[HISS] In on As's site near the interface of HfO2 on In-terminated InAs(001), 1.1 Å into the InAs from interface 2, the lower cation-terminated (001) face of InAs against HfO2, at a site bonded to 4 In (remark: one site in one model; a metastable level in HSE06; includes a wider rearrangement of the stack; not converged with the cell's size; its depth differs with its charge; the same calculation in HSE06 missed its lab check): E(+2/+1) − EV, with EV of InAs = 0.50 eV
[HSE06] an In dangling bond (backed by two As and two O) with Si in place of the In near the interface of Al2O3 on In-terminated InAs(001), 1.0 Å into the InAs from interface 1, the upper cation-terminated (001) face of InAs against Al2O3 (remark: one site in one model; one charge is only metastable; this method missed its lab check): E(+2/+1) − EV, with EV of InAs = 1.09 eV